Calculated properties

PtPdAgAl [P4mm] / TASK / density of states within about 0.4 eV of the Fermi level 0.240 states/eV per atom